First-principles data

At the HSE06 ΔSCF on r2SCAN geometries level, a metal with a share of the trapped electrons at an O vacancy holding one H (charge -1; with two electrons trapped on metals) in amorphous indium gallium zinc oxide with an atomic ratio of In:Ga:Zn = 1:1:4 (remark: not checked against measurements; a learned potential made the glass; most sites may ionize in a larger cell; some sites include a lasting rearrangement of the glass; most sites are probably less stable than at charge +1) shows a scatter (1σ) of the core-level In 3d binding-energy shift (over 8 sites where that is In) of 0.35 eV and a scatter (1σ) of the core-level Zn 2p binding-energy shift (over 10 sites where that is Zn) of 0.24 eV.

According to HSE06 ΔSCF on r2SCAN geometries, the nearest metal to an H on metal at interstitial H (charge -1) in amorphous indium gallium zinc oxide with an atomic ratio of In:Ga:Zn = 5:1:6 (remark: not checked against measurements; a learned potential made the glass; some sites include a lasting rearrangement of the glass; most sites probably have a lower form) has a scatter (1σ) of the core-level In 3d binding-energy shift (over 6 sites where that is In) of 0.28 eV and a scatter (1σ) of the core-level Zn 2p binding-energy shift (over 9 sites where that is Zn) of 0.13 eV.

According to HSE06 ΔSCF on r2SCAN geometries, a metal with a share of the trapped electrons at an O vacancy holding one H (charge -1; with two electrons trapped on metals) in a-InGaZnO4 (cooling rate 3 K/ps) (remark: not checked against measurements; a learned potential made the glass; some sites may ionize in a larger cell; some sites include a lasting rearrangement of the glass; most sites are probably less stable than at charge +1) has a scatter (1σ) of the core-level In 3d binding-energy shift (over 16 sites where that is In) of 0.20 eV.

At the r2SCAN ΔSCF level, a metal with a share of the trapped electrons at an O vacancy holding one H (charge -1; with two electrons trapped on metals) in amorphous indium gallium zinc oxide with an atomic ratio of In:Ga:Zn = 4:1:1 (remark: not checked against measurements; a learned potential made the glass; most sites may ionize in a larger cell; some sites aren't minima in HSE06; some sites include a lasting rearrangement of the glass; most sites are probably less stable than at charge +1) shows a scatter (1σ) of the core-level In 3d binding-energy shift (over 13 sites where that is In) of 0.22 eV.

At the HSE06 ΔSCF on r2SCAN geometries level, a metal with a share of the trapped electrons at an O vacancy holding one H (charge -1; with two electrons trapped on metals) in amorphous indium gallium zinc oxide with an atomic ratio of In:Ga:Zn = 3:2:1 (remark: not checked against measurements; a learned potential made the glass; most sites may ionize in a larger cell; some sites include a lasting rearrangement of the glass; most sites are probably less stable than at charge +1) shows a scatter (1σ) of the core-level In 3d binding-energy shift (over 9 sites where that is In) of 0.34 eV.

At the HSE06 ΔSCF on r2SCAN geometries level, the metal atom (of those within 4 Å) whose 1s level changes most at interstitial H (charge +1) in amorphous indium gallium zinc oxide with an atomic ratio of In:Ga:Zn = 3:1:1 (remark: not checked against measurements; a learned potential made the glass; some sites include a lasting rearrangement of the glass) shows a scatter (1σ) of the core-level In 3d binding-energy shift (over 11 sites where that is In) of 0.18 eV.

According to HSE06 ΔSCF on r2SCAN geometries, the metal atom (of those within 4 Å) whose 1s level changes most at an O vacancy (charge +2) in a-InZnO (In:Zn = 2:1) (remark: not checked against measurements; a learned potential made the glass; some sites include a lasting rearrangement of the glass) has a scatter (1σ) of the core-level In 3d binding-energy shift (over 5 sites where that is In) of 0.12 eV.

According to HSE06 ΔSCF on r2SCAN geometries, the nearest metal to an H on metal at interstitial H (charge -1) in amorphous indium gallium zinc oxide with an atomic ratio of In:Ga:Zn = 2:1:2 (remark: not checked against measurements; a learned potential made the glass; some sites aren't minima in HSE06; some sites include a lasting rearrangement of the glass; most sites probably have a lower form) has a scatter (1σ) of the core-level In 3d binding-energy shift (over 4 sites where that is In) of 0.27 eV.

According to LAK ΔSCF on r2SCAN geometries, the nearest metal to an H on metal at an O vacancy holding one H (charge +1) in a-InGaO (In:Ga = 3:1) (remark: not checked against measurements; a learned potential made the glass; some sites include a lasting rearrangement of the glass) has a scatter (1σ) of the core-level In 3d binding-energy shift (over 5 sites where that is In) of 0.11 eV.

At the r2SCAN ΔSCF level, the nearest metal to an H on metal at an O vacancy holding one H (charge -1; with two electrons trapped on metals) in amorphous indium gallium zinc oxide with an atomic ratio of In:Ga:Zn = 2:1:1 (remark: not checked against measurements; a learned potential made the glass; most sites may ionize in a larger cell; some sites include a lasting rearrangement of the glass; most sites are probably less stable than at charge +1) shows a scatter (1σ) of the core-level In 3d binding-energy shift (over 4 sites where that is In) of 0.20 eV and a scatter (1σ) of the core-level Zn 2p binding-energy shift (over 6 sites where that is Zn) of 0.15 eV.

According to LAK ΔSCF on r2SCAN geometries, the metal atom (of those within 4 Å) whose 1s level changes most at an O vacancy (charge +2) in amorphous indium gallium zinc oxide with an atomic ratio of In:Ga:Zn = 5:1:3 (remark: not checked against measurements; a learned potential made the glass; some sites aren't minima in HSE06; some sites include a lasting rearrangement of the glass) has a scatter (1σ) of the core-level In 3d binding-energy shift (over 10 sites where that is In) of 0.31 eV.

At the LAK ΔSCF on r2SCAN geometries level, the nearest metal to an H on metal at interstitial H (charge -1) in amorphous indium gallium zinc oxide with an atomic ratio of In:Ga:Zn = 10:1:1 (remark: not checked against measurements; a learned potential made the glass; some sites include a lasting rearrangement of the glass; most sites probably have a lower form) shows a scatter (1σ) of the core-level In 3d binding-energy shift (over 14 sites where that is In) of 0.24 eV.